crystal  case  theory  result
intermediate in the aqueous oxidation of the Ge-Si bond of GeH(SiH3)(OH)-SiH3 (a cluster model of SiGe) by peracetic acid with HF  3 further explicit waters, etchant at 1 mol/L, its parts already together, multistep oxidation; at this point: with the bond whole  ωB97M-V/SMD//B3LYP-D4  Ge-Si Wiberg bond order (bond to the leaving group) 0.87; intrinsic atomic orbital charge on the central Ge 0.37 e; intrinsic atomic orbital charge on the leaving Si 0.60 e
the transition state in the aqueous oxidation of the Ge-Si bond of Ge(SiH3)2(OH)-SiH3 (a cluster model of SiGe) by peracetic acid with HF  3 further explicit waters, etchant at 1 mol/L, its parts already together, one-step oxidation; at this point: Ge-O forms, Si-O forms, Ge-Si breaks, O-O breaks and H transfer  ωB97M-V/SMD//B3LYP-D4  Ge-Si Wiberg bond order (bond to the leaving group) 0.72; intrinsic atomic orbital charge on the central Ge 0.23 e; intrinsic atomic orbital charge on the leaving Si 0.69 e; Ge-O Wiberg bond order (forming bond) 0.15